DFT results

| Formula | Space group | System | Theory | Remark | Result |
|---|---|---|---|---|---|
| indium gallium zinc oxide (ZnInGaO4) | R3m | La substituting for In, ordered supercell, charge state 0, 1E+20 defects/cc, isotropic average | PBEsol (partly with r2SCAN force constants) + T-matrix and Boltzmann transport | the same calculation in r2SCAN missed its lab check; the real, disordered material conducts heat much less well | lattice thermal conductivity at 200 K 33.7 W/(m K); lattice thermal conductivity at 400 K 14.7 W/(m K); lattice thermal conductivity at 600 K 9.35 W/(m K) |
| clean ruthenium (0001) surface | - | reaction HfCp(NMe2)3 → C11H22HfN3* + H* (by C-H scission; HfCp(NMe2)3 = (cyclopentadienyl)tris(dimethylamido)hafnium) at a full inhibitor layer of 1,2,4-triazole (bound by triazole → C2H3N3*; 3.8 per nm²), less one molecule per cell,, at a gas pressure of 10 Pa, in a 1.57 nm² simulation cell | transition-state theory on optB88-vdW//r2SCAN+rVV10 | not checked against measurements; assumes that the H is carried off; with estimated vibrations | log10 of the net rate per site in s⁻¹, ignoring competing reactions (150 °C) -1.3; log10 of the net rate per site in s⁻¹, ignoring competing reactions (250 °C) -2.3; log10 of the net rate per site in s⁻¹, ignoring competing reactions (350 °C) -3.0 |
| aqueous oxidation of the Ge-Si bond of GeH-Si at a corner of a ten-atom cage cut from silicon and capped with H, as on a (111) face, with Si elsewhere (a cluster model of SiGe) by peracetic acid | - | multistep oxidation in 1 M etchant with 3 extra explicit solvent waters | PBE0-D3(BJ)/SMD//B3LYP-D4 | this method missed its lab check; the change with temperature is unreliable; ωB97M-V's barriers for Ge and SiGe are far above those from measured etch rates | log10 of the Eyring rate per bond in s⁻¹ (80 °C, 1 mol/L of etchant) -3.5 |
| monoclinic hafnium oxide | P21/c | Br substituting for O, O site with Hf coordination number 3 and average bond distance 2.08 Å, supercell moment 1 μB for charge +4, 0 μB for charge +3 | HISS + one-dimensional multiphonon theory with HSE06 coupling | it has rearranged away from the named sites; one charge is never the lowest (negative U); the host also self-traps holes; the repulsion is overstated; such values missed their lab check badly, and real capture can be far faster | direct multiphonon capture cross-section at 300 K (hole capture at charge +3) 6.5e-24 cm² |
| zirconium (Zr) | P63/mmc | Ta impurity | PBEsol on r2SCAN geometries | the same calculation in r2SCAN missed its lab check on differences between solutes | equilibrium activation energy of diffusion by vacancies, from its most stable site 2.95 eV |
| isolated Nb⁰–Lu⁰ atom pair | - | ΔE = E_pair − ΣE_atom, lowest electronic state identified | scalar-relativistic MP2 | not checked against measurements; far from CCSD(T), as second order isn't enough | interaction energy (1.5 Å apart) 16.38 eV; interaction energy (1.6 Å apart) 8.732 eV |
| gaseous Mg(allyl) | - | name: (allyl)magnesium | binary-encounter-Bethe (BEB) theory on Hartree-Fock orbitals with an ωB97M-V threshold | not checked against measurements | electron-impact ionization rate coefficient (Maxwellian electrons, kT = 2 eV) 1.7e-15 m³/s; electron-impact ionization rate coefficient (Maxwellian electrons, kT = 3 eV) 7.8e-15 m³/s; electron-impact ionization rate coefficient (Maxwellian electrons, kT = 5 eV) 3e-14 m³/s; electron-impact ionization rate coefficient (Maxwellian electrons, kT = 10 eV) 1.1e-13 m³/s |
| isolated slab with 6 metal-atom layers built from bulk ferroelectric Pca21 ZrO2 in the (011) orientation | - | polarization along the c axis, (1×2) surface cell, 1 O²⁻ added to the positive side and 1 removed from the negative side per 76 Å² | LDA on r2SCAN+rVV10 geometries | not checked against measurements; rough, as the bare film leaves this phase | energy change from the bare film (per pair of charges put on the faces, negative if favorable) 2.797 eV |
| reaction Al(Me-amd)* → Al* + Me-amd* on Al-terminated RuAl(100) | - | Me-amd: N,N'-dimethylacetamidinate | rev-vdW-DF2 | this method puts whole depositions too far uphill | reaction energy (each species adsorbed separately) -0.14 eV |
| the gas-phase ligand exchange HfF4 + TiCl4 → HfClF3 + TiCl3F | - | - | collision-limit rate theory on PW6B95-D3(BJ)//ωB97X-D3(BJ) | not checked against measurements; no saddle was found, and the real rate may be far lower | log10 of an upper bound on the rate constant in cm³ molecule⁻¹ s⁻¹ (100 °C, high-pressure limit) -9.7; log10 of an upper bound on the rate constant in cm³ molecule⁻¹ s⁻¹ (200 °C, high-pressure limit) -9.6; log10 of an upper bound on the rate constant in cm³ molecule⁻¹ s⁻¹ (300 °C, high-pressure limit) -9.6; log10 of an upper bound on the rate constant in cm³ molecule⁻¹ s⁻¹ (400 °C, high-pressure limit) -9.6 |
| beta-silicon nitride | - | B substituting for Si adjacent to Ge substituting for Si, charge -1, atom: N with 1 B at 1.58 Å, 1 Si at 1.71 Å and 1 Ge at 1.81 Å, 1.6 Å from the defect | r²SCAN | - | Bader charge of N (ground state) -2.02 e; change in the Bader charge of N (from the perfect crystal) 0.31 e |
| gaseous InHCl⁻ | - | singlet, anion of: chlorohydridoindium | ωB97X-D3(BJ) | - | In-H distance 1.882 Å; In-Cl distance 2.567 Å; Cl-In-H angle 94 degrees |
| hexagonal gallium nitride | - | B substituting for Ga adjacent to a Ga vacancy defect, charge -3, atom: N with 1 B at 1.50 Å and 2 Ga at 1.90 Å, 1.5 Å from the defect | HSE06 ΔSCF on r2SCAN geometries | such values missed their lab check | core-level N 1s binding-energy shift (relative to the perfect crystal) -2.30 eV |
| gaseous CF3C≡CH | - | name: 3,3,3-trifluoropropyne | ωB97M-V//ωB97X-D3(BJ) | not checked against measurements; unsure, as CCSD(T) disagrees; the ion is at best metastable | anion vertical detachment energy 1.40 eV |
| elementary step AlHF2* + * → AlHF* + F* on W(110) | - | - | rev-vdW-DF2 | this method missed its lab check | activation barrier from the adsorbed reactant 0.54 eV; energy of the transition state relative to the gas-phase reactant -1.95 eV |
| an adlayer of C2H5 on Cu(111) | - | 0.9 nm² cell | rev-vdW-DF2 | - | work function (7.8 per nm²) 3.97 eV; mean Bader charge per adsorbate (7.8 per nm²) -0.27 e; work function (8.9 per nm²) 4.17 eV; mean Bader charge per adsorbate (8.9 per nm²) -0.25 e; work function (10.0 per nm²) 4.05 eV; mean Bader charge per adsorbate (10.0 per nm²) -0.27 e |
| Zr5AlPb3 | P63/mcm | r2SCAN structure | HSE06 | - | ballistic conductance per area (across the (0001) plane) 0.448 ×10¹⁵ S/m²; ballistic conductance per area (across the (10-10) plane) 0.222 ×10¹⁵ S/m²; ballistic conductance per area (across the (11-20) plane) 0.223 ×10¹⁵ S/m²; ballistic conductance per area (across the (10-11) plane) 0.390 ×10¹⁵ S/m² |
| amorphous 1:2:1 indium-gallium-zinc oxide | - | Ga atom (bonded to 4 O; 2.74 Å from the defect) at an O vacancy (charge +2; the missing O was bonded to 1 In, 1 Ga and 1 Zn; nearest metals Zn at 2.1 Å, Ga at 2.7 Å, In at 2.9 Å, Zn at 3.4 Å and Ga at 3.5 Å) | r²SCAN | such values missed their lab check; a learned potential made the glass; includes a lasting rearrangement of the glass | quadrupole coupling C_Q of ⁷¹Ga 26.8 MHz; field-gradient asymmetry η 0.28 |
| Ti at the Σ11 (113)[1-10] symmetric tilt grain boundary in fcc Ir | - | substituting for Ir, 8.16 solute atoms per nm² | r²SCAN | the solute's site lies off the boundary plane | shortest Ti-Ir distance 2.63 Å; shortest Ti-Ti distance 2.72 Å; Bader charge of the Ti solute 1.50 e; expansion normal to the boundary, relative to the clean one 0.03 Å |
| Mo(CH2CHCH2)(CO)/Mo(110) adsorption system | - | - | rev-vdW-DF2 | this method missed its lab check | formation energy (against Mo(s), CH4(g), H2O(g) and H2(g)) 2.56 eV |
| product complex for the gas-phase ligand-exchange reaction IrF6 + SiH2Cl2 → IrHF5 + SiHCl2F | - | spin multiplicity 4 | ωB97X-D3(BJ) | - | Ir-F distance (bond that the reaction breaks) 4.75 Å; Ir-F Mayer bond order (bond that the reaction breaks) 0.00; Si-H distance (bond that the reaction breaks) 3.99 Å; Si-H Mayer bond order (bond that the reaction breaks) 0.00; Ir-H distance (bond that the reaction forms) 1.59 Å; Ir-H Mayer bond order (bond that the reaction forms) 0.88 |
| titanium monosilicide (TiSi) | Pnma | W substituting for Ti | r²SCAN | not checked against measurements | formation energy relative to that of W's most stable site (extreme Ti-rich limit, where a native defect costs no energy) 0.94 eV; formation energy relative to that of W's most stable site (extreme Si-rich limit, where a native defect costs no energy) 0.00 eV; formation energy relative to that of W's most stable site (chemical potentials midway between their two extremes) 0.00 eV |
| the gas-phase reaction Sn(OMe)4 + NH3 → Sn(NH2)(OMe)3 + MeOH | - | - | transition-state theory on ωB97M(2)//PBE0-D3(BJ) | not checked against measurements; the saddle lies below the separated products; the reactants first form a complex; the barrier from the reactants' complex may be much higher | log10 of the rate per molecule in s⁻¹ under 100 Pa of the co-reactant (200 °C) 1.2; log10 of the rate per molecule in s⁻¹ under 100 Pa of the co-reactant (300 °C) 1.4; log10 of the rate per molecule in s⁻¹ under 100 Pa of the co-reactant (400 °C) 1.6 |
| gas-phase abstraction Ru(C2H5)Cp(CO)2 + CH3 → Ru(C2H4)Cp(CO)2 + CH4 | - | - | ωB97X-D3(BJ) | - | activation entropy at 298 K and 1 bar (from separated reactants, doublet path) -132.1 J/(mol K); zero-point contribution to the activation enthalpy (from separated reactants, doublet path) -3.6 kJ/mol |
| Pd(OAc)2 → Pd(OAc) + OAc (gas phase) | - | - | PBE0-D3(BJ)//ωB97X-D3(BJ) | not checked against measurements | bond dissociation energy at 0 K 3.33 eV |
| solid Mo(C8H10)(CO)3 (C8H10 has SMILES Cc1cccc(C)c1) | - | molecular solid, space group: P21/m, formula units per primitive cell: 2, packing: hypothetical, from the Cr analog | PBE0-D4//rev-vdW-DF2 | the same calculation in rev-vdW-DF2 missed its lab check on differences between like compounds; melting and decomposition are ignored; this method overstates metal-organics' vapor pressures, on average over tenfold | log10 of the vapor pressure in Pa (25 °C) -1.4; log10 of the vapor pressure in Pa (75 °C) 1.1; log10 of the vapor pressure in Pa (125 °C) 2.9; log10 of the vapor pressure in Pa (175 °C) 4.3; sublimation temperature at a vapor pressure of 1 Torr 375 K |
| amorphous Al2O3 with 7.2 OH per nm² | - | H2O adsorbed on a full inhibitor layer of butylphosphonic acid (bound by BuPO3H2 + OH* → PC4H10O3* + H2O; 5.4 per nm²), 1.11 nm² cell | HSE06-D3(BJ)//r2SCAN+rVV10 | r2SCAN+rVV10 missed its lab check on layers' densities and losses; one patch of a glass that a learned potential made; the reference surface relaxed to a lower form; the slab has a lower form | molecular adsorption energy (negative if bound) -0.41 eV |
| an isolated pair of neutral Co and W atoms | - | lowest electronic state found, spin-unrestricted | scalar-relativistic Hartree-Fock | unlike r2SCAN's | net number of unpaired spins (0.4 Å apart) 3; net number of unpaired spins (0.5 Å apart) 5; net number of unpaired spins (0.7 Å apart) 3; net number of unpaired spins (1.1 Å apart) 1; net number of unpaired spins (1.2 Å apart) 1; net number of unpaired spins (1.5 Å apart) 1 |
| dissociative electron capture by gaseous RuO2Cl2 to give RuOCl2⁻ and atomic oxygen | - | - | PBE0-D3(BJ)//ωB97X-D3(BJ) | not checked against measurements | thermochemical threshold energy at 0 K 0.65 eV |
| single ruthenium adatom on the bare NiSi(010) surface indexed in the Pnma setting with b as the smallest lattice parameter | - | - | r2SCAN+rVV10 | this method missed its lab check on metal adatoms; the thin slab distorts; the surface is metastable, as it has a lower form | adsorption energy from the free atom (negative if bound) -7.020 eV |
| titanium disilicide (TiSi2) | Fddd | vacancy-assisted Sn migration, Si-site substitutional–vacancy pair, vacancy also on the Si site, a shortest and c longest axis | PBEsol on r2SCAN geometries | the same calculation in r2SCAN missed its lab check | activation energy of diffusion at a fixed vacancy concentration 0.56 eV |
| gaseous ZrBr2⁻ | - | doublet, anion of: zirconium dibromide | B2GP-PLYP-D3(BJ)//ωB97X-D3(BJ) | a ground state's spin is unsure | electronic energy of the quartet relative to the doublet 0.27 eV |